DFT results

## WMnPd14 (P4/mmm, #123), V_Pd (q = 0) (site 3 of 5), 32-atom cell
GGA-PBEsol results
density of states within about 0.4 eV of the Fermi level: 1.099 states/eV per atom
spin polarisation near the Fermi level: 1.90 %
net spin moment of the cell: 8.526 μB
largest spin moment on one atom: 3.859 μB

## Ti2V11 (R-3m, #166), Vac_V (q = 0) (16-fold site), 52-atom cell
HSE results
density of states within about 0.4 eV of the Fermi level: 0.873 states/eV per atom

## Fe3Pt4PdNi4 (Pm), neutral Ni-on-Fe antisite (next to 5 Ni and 7 Pt), 24-atom cell
GGA-PBEsol results
density of states within about 0.4 eV of the Fermi level: 1.022 states/eV per atom
spin polarisation near the Fermi level: -38.52 %
net spin moment of the cell: 24.34 μB
largest spin moment on one atom: 3.104 μB

## HfZr3Mo2Ge4 (Amm2, #38)
v2-sregTM results
density of states within about 0.4 eV of the Fermi level: 0.365 states/eV per atom

## Zr3Se2Te4 (P-3m1)
SG4 results
density of states within about 0.4 eV of the Fermi level: 0.314 states/eV per atom

## Ba2Sr2Ca3 (R-3m, #166), La_Ca (next to 3 Ba, 1 Ca and 4 Sr), 1 in 12
GGA-PBEsol results
density of states within about 0.4 eV of the Fermi level: 1.438 states/eV per atom

## Au2Cu3 (P4/m, #83), Ni_Au, 1 in 12
r²SCAN+rVV10 results
density of states within about 0.4 eV of the Fermi level: 0.284 states/eV per atom

## ZrTa2MoSi2 (Fmm2, #42)
GGA-PBEsol results
density of states within about 0.4 eV of the Fermi level: 0.693 states/eV per atom

## Ca2AgZn5 (P2_1/m, #11)
HSE results
density of states within about 0.4 eV of the Fermi level: 0.391 states/eV per atom

## TiBi2 (Fddd, #70)
HISS results
density of states within about 0.4 eV of the Fermi level: 0.379 states/eV per atom

## SrAu2Ge2 (Cmme, #67), Al_Ge (4-fold site), 1 in 12
HSE results
density of states within about 0.4 eV of the Fermi level: 0.337 states/eV per atom

## Sn3Ge5 (Cm, #8)
GGA-PBEsol results
density of states within about 0.4 eV of the Fermi level: 0.109 states/eV per atom

## CoPt3 (Pm-3m, #221), Ni_Co, 1 in 8
HISS results
density of states within about 0.4 eV of the Fermi level: 0.484 states/eV per atom
spin polarisation near the Fermi level: -2.19 %
largest spin moment on one atom: 2.507 μB

## CrFe2Al (P4/mmm, #123), V_Al (q = 0), 32-atom cell
r²SCAN results
remark: doubtful: the cells may be in different spin or electronic states, so their differences needn't come from the stated change
density of states within about 0.4 eV of the Fermi level: 0.826 states/eV per atom
spin polarisation near the Fermi level: -7.63 %
net spin moment of the cell: 2.249 μB
largest spin moment on one atom: 2.305 μB

## TiRuIrSn (I-4m2, #119), Ru_Ti (q = 0), 32-atom cell
AM05 results
density of states within about 0.4 eV of the Fermi level: 0.442 states/eV per atom

## MnCo2Sn (Fm-3m), Ge substituting for Mn, 1 in 8
r²SCAN results
density of states within about 0.4 eV of the Fermi level: 0.494 states/eV per atom
spin polarisation near the Fermi level: -0.77 %
net spin moment of the cell: 38.92 μB
largest spin moment on one atom: 3.537 μB